Simulation summary

| Crystal | Symmetry | Case | Functional | Remark | ⁸⁹Y Fermi contact coupling a_iso [MHz] | Anisotropic ⁸⁹Y hyperfine parameter b (A∥ = a + 2b) [MHz] |
|---|---|---|---|---|---|---|
| HfZrO4 | Pc | Al on Zr's site next to Y on Hf's site, polar orthorhombic phase, Hf and Zr in alternate (001) planes, charge -1, spin 1/2, about C1 symmetry, nucleus: Y with 7 O at 2.14 to 2.43 Å, part of the defect, 2.43 Å from the atom with the most spin | DD-PBE0 on HSE06 geometries | this charge is never the stable one; the isotropic part lacks core polarization | 1.00 | -0.51 |
| polar orthorhombic HfO₂ | Pca2₁, orthorhombic | pair made of an Y substitutional on Hf and interstitial H (Y_{Hf}–Hᵢ), charge +1, spin 1/2, about C1 symmetry, nucleus: Y with 8 O at 2.14 to 3.06 Å and 1 H at 2.75 Å, part of the defect, 2.39 Å from the atom with the most spin | r2SCAN on HSE06 geometries | the electron may be partly the host's own; the isotropic part lacks core polarization | 1.27 | -0.55 |